Simulation summary

r2SCAN gives a neutral O vacancy (V_O) in monoclinic ordered W0.5Mo0.5O3 [P2_1] (oxygen-rich environment) a formation enthalpy of 2.81 eV.
r2SCAN+U predicts that a neutral O vacancy (V_O) in orthorhombic NiTa2O6 (nickel tantalate) [Pbcn] (oxygen-rich environment) has a formation enthalpy of 6.37 eV.
r2SCAN gives a neutral N vacancy (V_N) in tetragonal Be4ThN4 [P4_2/mmc] (nitrogen-rich environment) a formation enthalpy of 3.85 eV.
r2SCAN predicts that a neutral Fe vacancy (V_Fe) in cubic MnFe4Si3 [Im-3m] (iron-rich environment) has a formation enthalpy of 0.78 eV.
r2SCAN predicts that a neutral B vacancy (V_B) in hexagonal RaBiO2(BO3) [P-62c] (boron-rich environment) has a formation enthalpy of 9.14 eV.
r2SCAN gives a neutral N vacancy in ScHf3N [Pmn21] (N-rich) a formation enthalpy of 4.16 eV.
r2SCAN gives a neutral Se vacancy in BaSr8CaSi4Se8 [P21/m] (Se-rich) a formation enthalpy of 4.76 eV.
r2SCAN predicts that a neutral Zn vacancy (V_Zn) in monoclinic K2Zn3H8 [P2_1/c] (zinc-rich environment) has a formation enthalpy of 0.36 eV.
r2SCAN gives a neutral Cu vacancy (V_Cu) in orthorhombic Na2BaCuGaSi3 [Pmn2_1] (copper-rich environment) a formation enthalpy of 1.10 eV.
r2SCAN predicts that a neutral O vacancy (V_O) in orthorhombic Nb2Mo3O14 [Pmn2_1] (oxygen-rich environment) has a formation enthalpy of 2.41 eV.
r2SCAN+rVV10 predicts that a neutral Te vacancy (V_Te) in tetragonal AgMgZnAlTe4 [I-4] (tellurium-rich environment) has a formation enthalpy of 2.93 eV.
r2SCAN predicts that a neutral N vacancy (V_N) in cubic Ti13Nb3N16 [Pm-3m] (nitrogen-rich environment) has a formation enthalpy of 0.62 eV.
r2SCAN predicts that a neutral Te vacancy (V_Te) in triclinic Ca16Si3Sb2Te7 [P1] (tellurium-rich environment) has a formation enthalpy of 4.24 eV.
r2SCAN gives a neutral Ca vacancy in Ca2AuSi3 [P6/mmm] (Ca-rich) a formation enthalpy of 3.16 eV.
r2SCAN predicts that a neutral S vacancy (V_S) in Chevrel-phase ThMo6S8 (sulfur-rich environment) has a formation enthalpy of 3.62 eV.
r2SCAN gives a neutral N vacancy (V_N) in rhombohedral NaCa3Hf4N8 [R-3m] (nitrogen-rich environment) a formation enthalpy of -0.35 eV.
r2SCAN predicts that a neutral O vacancy (V_O) in rhombohedral Cd2AlTaO6 [R-3] (oxygen-rich environment) has a formation enthalpy of 5.22 eV.
r2SCAN+U gives a neutral O vacancy (V_O) in monoclinic Mn3(PO4)2 (manganous phosphate) [P2_1/c] (oxygen-rich environment) a formation enthalpy of 4.84 eV.
r2SCAN+rVV10 predicts that a neutral Te vacancy (V_Te) in monoclinic KBa4Sr3Bi3Te3 [P2_1/m] (tellurium-rich environment) has a formation enthalpy of 4.18 eV.
r2SCAN predicts that a neutral O vacancy (V_O) in rhombohedral BiCuO3 [R3c] (oxygen-rich environment) has a formation enthalpy of 0.76 eV.
r2SCAN+rVV10 predicts that a neutral O vacancy (V_O) in romarchite (stannous oxide) (oxygen-rich environment) has a formation enthalpy of 4.30 eV.
r2SCAN gives a neutral O vacancy in Sc7Ga(AsO4)8 [C2/m] (O-rich) a formation enthalpy of 2.27 eV.
r2SCAN predicts that a neutral In vacancy (V_In) in monoclinic Ag8In3 [C2/m] (indium-rich environment) has a formation enthalpy of 0.86 eV.
r2SCAN predicts that a neutral Cd vacancy (V_Cd) in orthorhombic Ba2CdAs2 [Ibam] (cadmium-rich environment) has a formation enthalpy of 1.45 eV.
r2SCAN predicts that a neutral Sc vacancy in ScHfCN [P4/mmm] (Sc-rich) has a formation enthalpy of 8.36 eV.
r2SCAN predicts that a neutral Sr vacancy (V_Sr) in cubic antiperovskite Sr3BiN (strontium-rich environment) has a formation enthalpy of 2.65 eV.
r2SCAN gives a neutral O vacancy (V_O) in β-lutetium pyrosilicate (oxygen-rich environment) a formation enthalpy of 5.95 eV.
r2SCAN gives a neutral N vacancy in ScTi5N3 [Pmn21] (N-rich) a formation enthalpy of 4.61 eV.
r2SCAN predicts that a neutral N vacancy in Sr6In2NF [I4/mmm] (N-rich) has a formation enthalpy of 3.26 eV.
r2SCAN gives a neutral Fe vacancy (V_Fe) in orthorhombic FeNi2Pt3 [Cmmm] (iron-rich environment) a formation enthalpy of 1.66 eV.
r2SCAN gives a neutral Mo vacancy (V_Mo) in trigonal YMoS3 [P-31m] (molybdenum-rich environment) a formation enthalpy of 1.35 eV.
r2SCAN predicts that a neutral Ir vacancy (V_Ir) in cubic Ir13Al12Si16 [Pm-3m] (iridium-rich environment) has a formation enthalpy of 0.23 eV.